Calculated properties

r2SCAN meta-GGA gives BaSc2Te4 (space group Pnma) (elements: metals) a minimum anti-site pair energy of 2.70 eV.